HSEsol run on CoPtNi4Si6 (Pmm2) finished: calculated band gap = 0.0 eV
PBEsol run on Mg3Zn3S4Te2 (P3m1) (remark: doubtful: the gap is so narrow that the bands may be crossed or inverted) finished: calculated band gap = 0.1 eV
PBEsol+SOC run on LuYO4 (Cm) finished: calculated band gap = 3.6 eV
HSE06 run on KGaGeO4 (I-4), -3% uniaxial strain along [110], other dimensions held finished: calculated band gap = 3.9 eV
HSE06 run on Co3AuAl4 (P3m1) finished: calculated band gap = 0.0 eV
HSE06 run on La8Sb3As2S3 (C2/m) finished: calculated band gap = 0.0 eV
PBE0@PBE run on huanzalaite (MgWO4), -0.75% uniaxial strain along [100] finished: calculated band gap = 5.8 eV [measured: unstrained MgWO4 (wolframite, P2/c): band gap = 4.06 eV (direct, optical absorption)]
LDA run on Sr2AlNbO6 (P4/mmm), +2% uniaxial strain along [001] finished: calculated band gap = 0.6 eV